Computed values

With LAK, we obtain for potassium sodium phosphide (KNa2P) in Fm-3m, No. 225 an atomic volume of 22 Å³ per atom.